When the reaction Mo(C6H6)* → Mo* + C6H6* on Mo/Si-terminated tetragonal MoSi2(110) is calculated with rev-vdW-DF2, the r(Mo···C) of the scissile bond in the transition structure is 4.32 Å, the imaginary frequency of the transition state (magnitude, rigid slab) is 54 cm-1, the transition-state net Bader charge of the adsorbate is -0.34 e and the zero-point energy correction to the forward activation energy is -0.01 eV.